{"compound": "(CH₃)₃CNH₂* dissociation to CH₃C(CH₂)(CH₃)NH₂* + H* on CH₂CHCH₂/Rh(111) with 3.0 CH₂CHCH₂ species/nm²", "system": "surface cell area 1.01 nm²", "method": "rev-vdW-DF2", "TS C···H distance (bond cleavage) [Å]": 1.52, "magnitude of the imaginary frequency at the transition state in the rigid-slab approximation [1/cm]": 945, "net adsorbate charge at the transition state from Bader analysis [e]": 0.06, "ZPE correction to Ea,fwd [eV]": -0.17}